Simulation summary

crystal & space group & method & result \\
\hline
MgPaPuO$_6$ (magnesium protactinium plutonium oxide) & P$\bar{3}$1c & r²SCAN & magnetisation 0.29 T \\
Zn$_2$CrF$_6$ (zinc chromium fluoride) & P2$_1$/c & r2SCAN+U & magnetisation 0.41 T \\
Fe-Ni-In compound Fe$_2$Ni$_8$In & C2/m & r²SCAN & magnetisation 0.97 T; spin polarisation at Fermi level -51 % \\
LiCu$_2$MnCl$_6$ (lithium copper manganese chloride) & C2/c & r2SCAN+U & magnetisation 0.22 T; spin polarisation at Fermi level 100 % \\
Ba7Sc(BO3)6 & R-3 & r²SCAN & magnetisation 0.024 T; spin polarisation at Fermi level -99 % \\
Ta3Te2Se4 & P-6m2 & r2SCAN+rVV10 & magnetisation 0.12 T; spin polarisation at Fermi level -28 % \\
KLiPu2O4 & Cmcm & r2SCAN+U & magnetisation 0.93 T \\
La-Sc-Mg compound La$_3$ScMg$_2$ & Cmmm & r²SCAN & magnetisation 0.016 T; spin polarisation at Fermi level 6 % \\
Cs2UF6 & Immm & r2SCAN+U & magnetisation 0.12 T \\
C$_5$H$_8$CuO$_5$ & P2$_1$/c & r2SCAN+rVV10 & magnetisation 0.072 T \\
Pu2Br4F & R-3m & r2SCAN+U & magnetisation 0.63 T; spin polarisation at Fermi level 100 % \\
Nb-Co compound NbCo$_7$ & Fm$\bar{3}$m & r²SCAN & magnetisation 1.22 T; spin polarisation at Fermi level -81 % \\
Fe-Rh compound Fe$_2$Rh & Cmcm & r²SCAN & magnetisation 2.12 T; spin polarisation at Fermi level -40 % \\
La-Mg-Ag compound La$_4$Mg$_3$Ag & P4/mmm & r²SCAN & magnetisation 0.002 T; spin polarisation at Fermi level 1 % \\
Sr$_5$Ga$_2$Ge (strontium gallium germanide) & I4/mcm & r²SCAN & magnetisation 0.062 T; spin polarisation at Fermi level 62 % \\
W-Cr-Fe compound W$_2$Cr$_3$Fe & R$\bar{3}$m & r²SCAN & magnetisation 0.49 T; spin polarisation at Fermi level -38 % \\
Cs2LaCeS4 & P-3m1 & r2SCAN+rVV10 & magnetisation 0.046 T \\
Na3Mg2NpO6 & C2/m & r²SCAN & magnetisation 0.16 T \\
PuSnBr5 & P21/m & r2SCAN+rVV10 & magnetisation 0.26 T \\
La-Ni-Cu compound La$_2$Ni$_{15}$Cu$_2$ & R$\bar{3}$m & r²SCAN & magnetisation 0.33 T; spin polarisation at Fermi level -69 % \\
CsCeS$_2$ (cesium cerium sulfide) & P6$_3$/mmc & r2SCAN+rVV10 & magnetisation 0.093 T \\
V-Ru compound V$_5$Ru$_3$ & Cmmm & r²SCAN & magnetisation 0.045 T; spin polarisation at Fermi level 42 % \\
KCdNpCl$_6$ (potassium cadmium neptunium chloride) & P$\bar{3}$1c & r2SCAN+U & magnetisation 0.16 T \\
FeTcF$_6$ (iron technetium fluoride) & P$\bar{1}$ & r2SCAN+U & magnetisation 0.11 T \\